We ran LC-ωPBE-D3(BJ)/SMD//B3LYP-D4 on hydrolytic cleavage of the silicon–oxygen bond of the SiO$_2$ model compound Si(OH)$_3$-OSi(OH)F$_2$ facilitated by aqueous H$_3$PO$_4$ (associative pathway, 3 additional explicit waters, etchant concentration 1 mol/L) (remark: this method missed its lab check; the change with temperature is unreliable) and found that its decadic logarithm of the Eyring–Polanyi rate per bond in s⁻¹ at 80 °C with etchant at 1 mol dm⁻³ is 0.3 and its decadic logarithm of the Eyring–Polanyi rate per bond in s⁻¹ at 160 °C with etchant at 1 mol dm⁻³ is 0.3.
We ran PBEsol on polar orthorhombic (Pca21) ZrO2 with Yb on 12.5% of the cation sites and compensating vacancies on 3.12% of the O sites (stress-free, one quasi-random Zr28Yb4O62 cell) (remark: linear only in small fields) and found that its ⟨ε^S⟩, static relative permittivity is 30.8, its ε$_{11}$^S (static, a = long axis) is 23.4, its static dielectric constant along b at fixed strain is 28.6 and its ε$_{33}$^S (static, polar axis c) is 40.2.
We ran PBEsol + Boltzmann transport with a constant mean free path on CaZn$_2$ (P6$_3$/mmc, no. 194) (after r2SCAN structural relaxation) (remark: the same calculation in r2SCAN missed its lab check) and found that its ordinary Hall coefficient for B ∥ a and ω$_{cτ}$ ≪ 1 at 295 K (R$_H$ < 0 for electrons) is 3.02 ×10⁻¹⁰ m³/C, its R$_H$ (ordinary, B → 0, B ∥ c, T = 295 K, negative if electron-like) is 0.851 ×10⁻¹⁰ m³/C and its ordinary Hall coefficient R$_0$ in the weak-field limit at 295 K, averaged over directions (negative for electron-like carriers) is 2.30 ×10⁻¹⁰ m³/C.
We ran RPBE//rev-vdW-DF2 on the decomposition of adsorbed SiI$_3$N(C(CH$_3$)(NCH$_3$))(CH$_3$) to adsorbed Me-amd and SiI$_3$ on Si-terminated IrSi(011) (lattice parameters b < a < c) (Me-amd: N,N'-dimethylacetamidinate) (remark: not checked against measurements; a lower, chelated state may have been missed) and found that its surface reaction energy ΔE, each adsorbate in its own cell is -2.02 eV.
When a Zn atom (bonded to 4 O; to 5 O without the defect; 2.20 Å from the defect) at an O vacancy (charge 0; the missing O was bonded to 1 Ga and 2 Zn; nearest metals Ga at 1.4 Å, Zn at 1.6 Å, Zn at 2.2 Å, Ga at 3.1 Å and Ga at 3.5 Å) in amorphous Ga-Zn oxide (Ga:Zn = 1:1) is calculated with LAK on r²SCAN geometries (remark: such values missed their lab check; a learned potential made the glass), the ⁶⁷Zn quadrupolar coupling constant C_Q is -25.8 MHz.
We ran HSE06-D3(BJ)//r²SCAN+rVV10 on the reaction O-H* + MoOCl4 → O-MoOCl3* + HCl on a-Si$_2$N$_2$O surface with 1.7 NH$_2$ nm⁻², 3.4 OH nm⁻² and 3.4 NH nm⁻² (1.18 nm² supercell) (remark: not checked against measurements; its edge-sharing tetrahedra may be unusually reactive; one patch of a glass that a learned potential made; the adsorbed by-product has given its proton to another atom; the slab has a lower form) and found that its ΔE, separated reactants → adsorbed products is -1.39 eV and its energy of desorption of the volatile product is 0.72 eV.
When polar orthorhombic (Pca21) HfO2 with Zr on 25% of the cation sites, with the dopants filling adjacent cation planes in turn, normal to the polar phase's a axis (stress-free, Hf24Zr8O64 cell, uniform polarization reversal through the tetragonal structure) is calculated with HSE06 on r²SCAN+rVV10 geometries (remark: not checked against measurements), the polarization reversal barrier is 69.2 meV per formula unit.
We ran r²SCAN on S on N's site in β-Si3N4 (P63/m) (charge +1, C3h symmetry, atom: the defect's S, with 3 Si as neighbours) and found that its single-atom spring constant k$_{max}$ along the stiffest direction with all other atoms clamped is 29.7 eV/Å², its on-site IFC (intermediate axis, other atoms fixed) is 29.7 eV/Å² and its on-site force constant along the softest direction (all other atoms fixed) is 6.96 eV/Å².